{"compound": "adsorbate-free Mo (110) facet", "system": "surface Mo atom (bonded to H and 10 Mo, and to Si of the adsorbate; level with the adsorbate-free surface's top heavy atom; one of 2 alike) beside intact adsorbed SiH2(NMe2)2, coverage 0.89 per nm²", "method": "r²SCAN+rVV10", "interatomic distance between bonded Mo and H atoms [Å]": 1.82, "smallest bonded Mo–Mo distance [Å]": 2.69, "d_max(Mo–Mo) [Å]": 3.16, "Mo–Si bond length to the adsorbate [Å]": 2.54}